First-principles data

Task: estimate the PBEsol result for HfTi2Nb3C6 (space group C2/m, #12).
Answer: mean distance from C to its 6 nearest neighbours 2.215 Å

Task: estimate the PBE result for Ta4Nb4CP7 (space group Imm2).
Answer: mean distance from C to its 6 nearest neighbours 2.392 Å